DFT results

InMnGaCl6 (space group P312) was studied in DFT (PBEsol), where its average volume per atom equals 27 A^3/atom.
Within SevenNet-0 (machine-learned potential), PbCdSn$_2$Te$_4$ (space group I4/mmm, #139) is found to have an enthalpy of formation of -0.3 eV atom⁻¹.
Within DFT (PBEsol), UCu$_2$P$_2$O$_{10}$ (space group C2/m, #12) is found to have a net magnetization of 0.0 μB/atom.
body-centered cubic Ag$_3$PO$_4$ (uniaxial strain ε = +0.8% along [001]) was studied in hybrid DFT (HSE06), where its D$_{calc}$ equals 6.239 g cm⁻³, its average nearest-neighbor distance equals 1.863 Å, its shortest O nearest-neighbour distance equals 1.546 Å, its maximum first-shell O–neighbour separation r$_{max}$ equals 1.546 Å and its strain averaged over the two transverse directions equals -0.305 %. Experiment gives unstrained Ag3PO4 (cubic, P-43n) a density of 6.37 g/cm³ (298 K).
GaS (space group R$\bar{3}$m, #166) (pressure: 1 GPa) was studied in HSE06+D3, where its electron band mass equals 0.48 m_e.
Within PBEsol+DMFT, MoRu$_4$Co$_3$ (space group Cmm2, #35) (pressure: 4.5 GPa) is found to have a maximum PM-phase persistent d-shell moment of 0.366 μB, an instantaneous d-shell moment (maximum over sites) of 1.774 μB and a mass enhancement m*/m of 1.445.
alpha-V2O5 (space group Pmmn) was studied in MVS, where its 50th-percentile optical transition energy equals 6.178 eV.
Within DFT (r2SCAN), Zr$_4$NbC$_4$ (space group I4/m, #87) is found to have a lattice constant a of 7.332 Å, a lattice constant c of 4.722 Å, a D$_{calc}$ of 6.618 g cm⁻³ and an average nearest-neighbor distance of 2.218 Å.
Within hybrid DFT (HSE06), Cs$_4$WO$_5$ (space group I4, #79) is found to have a calculated energy band gap of 4.2 eV.
Sn$_2$Cr$_3$Se$_8$ (space group C2/m, #12) was studied in MACE-MPA-0 (machine-learned potential) (remark: without LO-TO splitting), where its highest phonon wavenumber at q = 0 (without LO–TO splitting) equals 229 cm⁻¹.
Within DFT (PBEsol), AgH2OCl (space group Pmma) (+2% biaxial strain in the (001) plane) is found to have a 50th-percentile optical transition energy of 8.118 eV, a strain energy of 0.840 meV/atom and an average in-plane stress (σ$_{xx}$ + σ$_{yy}$)/2 (tensile > 0) of 0.613 GPa.
L12 NbRu$_3$ (space group Pm$\bar{3}$m, #221) (+2.4% strain along [110], no Poisson relaxation) was studied in WC, where its mean density of states in a window of roughly ±0.2 eV centred on E$_F$ equals 1.187 states/eV per atom and its mean Fermi speed equals 4.519 10⁵ m/s.